Compound & Symmetry & Case & Theory & Remark & Result \\
\hline
Rh3Ni & #139 & - & DFT (PBEsol) & - & energy of formation 0.0 eV per atom \\
rock-salt ScSe & Fm-3m & Rh substituting for Sc, 1 in 16 & HSE06 hybrid DFT & doubtful: it includes the strain energy of another functional's geometry & substitution energy 0.5 eV \\
AlB2P2As & P21 & neutral P vacancy (next to 4 B), 48-atom cell & DSH & - & calculated widest gap near the Fermi level 0.308 eV; calculated gap between filled and empty levels 0.308 eV; net spin moment of the cell 1 μB; largest spin moment on one atom 0.303 μB \\
SrCaTa2N2O4 & #6 & - & LAK & - & mean electron mass 0.83 electron masses \\
Ti2AlO5 & Cmcm & - & DFT (PBEsol) & - & energy of formation -3.1 eV per atom \\
AlSnO3 & #162 & point defect Zn_Al, on 1 of 6 sublattice sites & DFT (PBEsol) & - & calculated widest gap near the Fermi level 1.738 eV; calculated gap between filled and empty levels 0.000 eV \\
Ag2Ga2S3O & #5 & - & HSE06 hybrid DFT & - & energy of mixing from AgGaS2 and AgGaO2 in the I-42d structure 29.29 meV/atom \\
Ti2RhSi2 & P4/mbm & neutral Rh vacancy, 30-atom cell & DFT-LDA & - & density of states within about 0.4 eV of the Fermi level 0.654 states/eV per atom \\
In4Ga4As3Sb5 & P1 & Se substituting for As (site 2 of 2), 1 in 6 & TM & doubtful: it includes the strain energy of another functional's geometry & substitution energy -0.2 eV \\
MgB7 & #12 & point defect O_B (site 1 of 5), on 1 of 56 sublattice sites & r2SCAN meta-GGA & doubtful: the result may have an error that comes from the set-up or the analysis & mean distance from the doped site to its 6 nearest neighbours 1.952 Å \\
RuRhAlSi & #216 & (1 1 0) face, 8.3 Å slab & r2SCAN+D3(BJ) & - & density of states within about 0.2 eV of the Fermi level 0.385 states/eV per atom \\
L10 CoPt & #123 & point defect Sc_Pt, on 1 of 16 sublattice sites & r2SCAN meta-GGA & doubtful: it includes the strain energy of another functional's geometry & substitution energy -0.6 eV \\
Co3PdNi & Cmcm & - & MS-B86bl & doubtful: it includes the strain energy of another functional's geometry & energy of formation 0.0 eV per atom \\
In3GaAl4P8 & #156 & point defect V_P (q = 0) (site 3 of 8), periodic cell with 48 atoms & HSE06 hybrid DFT & - & calculated gap between filled and empty levels 0.000 eV; largest spin moment on one atom 0.101 μB \\
Cs2LaBiSe4 & #10 & - & SevenNet-0 (machine-learned potential) & - & shear modulus (Hill average) 13.87 GPa; Young's modulus (Hill average) 36.14 GPa; Poisson's ratio (Hill average) 0.303; longitudinal speed of sound in a polycrystal 3.034 km/s; transverse speed of sound in a polycrystal 1.613 km/s; elastic Debye temperature 162.2 K \\
In3Al2P2N2As & Pm & - & DFT (PBEsol) & - & volume 19 Å³ per atom \\